{"compound": "alpha-quartz SiO2", "system": "O_i defect, in the q = -2 charge state", "method": "r2SCAN", "Bader charge of O (one atom 3.5 Å from the defect's centre) [e]": -1.60}